1. Pb3ZrTi2O9 in P4mm, #99: HSEsol calculated largest energy gap near the Fermi level 3.135 eV, calculated gap between the highest occupied and lowest unoccupied levels 3.135 eV
2. calcite-type GaBO3, neutral H interstitial (H_i), 40-site supercell: PBE calculated largest energy gap near the Fermi level 4.214 eV, calculated gap between the highest occupied and lowest unoccupied levels 0.000 eV
3. InGaAl2N4 in Pmm2, #25: PBE+D3 calculated largest energy gap near the Fermi level 1.903 eV, calculated gap between the highest occupied and lowest unoccupied levels 1.903 eV
4. CaCN2 in C2/m, #12, with -0.5% equibiaxial strain applied parallel to (0001): PBEsol calculated largest energy gap near the Fermi level 3.549 eV, calculated gap between the highest occupied and lowest unoccupied levels 3.549 eV
5. BaSrHf2O6 in Cmmm, #65: PBEsol calculated largest energy gap near the Fermi level 3.543 eV, calculated gap between the highest occupied and lowest unoccupied levels 3.543 eV
6. BaSrZrGeO6 in F-43m, #216, substitutional K impurity at the Ba site (KBa), on 1 of 4 sublattice sites: WC calculated largest energy gap near the Fermi level 3.995 eV, calculated gap between the highest occupied and lowest unoccupied levels 0.000 eV
7. Zn6SSe5 in P3m1: PBE0@PBE calculated largest energy gap near the Fermi level 3.221 eV, calculated gap between the highest occupied and lowest unoccupied levels 3.221 eV
8. NaMgBO3 in C2/c, #15, neutral Mg antisite on the Na site (MgNa), 36-site supercell: revPBE calculated largest energy gap near the Fermi level 3.724 eV, calculated gap between the highest occupied and lowest unoccupied levels 0.000 eV
9. Mg4SeTe3 in P3m1, #156, neutral Mg vacancy (VMg) (site 2 of 4), -1% biaxial strain in the (0001) plane of the ordered structure, 32-atom supercell: r2SCAN calculated largest energy gap near the Fermi level 2.451 eV, calculated gap between the highest occupied and lowest unoccupied levels 0.000 eV
10. InAlPAs in R3m, #160, substitutional Se impurity at the As site (SeAs), on 1 of 7 sublattice sites: PBE calculated largest energy gap near the Fermi level 1.372 eV, calculated gap between the highest occupied and lowest unoccupied levels 0.000 eV
11. WCrS2Se2 in P3m1, under -2% of biaxial strain in the (0001) plane: PBE+D3(BJ) calculated largest energy gap near the Fermi level 0.338 eV, calculated gap between the highest occupied and lowest unoccupied levels 0.338 eV
12. SnGeSe2 in Pmc2_1, #26, neutral Se vacancy (VSe) (next to 1 Ge and 2 Sn), 32-site supercell: r2SCAN calculated largest energy gap near the Fermi level 0.787 eV, calculated gap between the highest occupied and lowest unoccupied levels 0.787 eV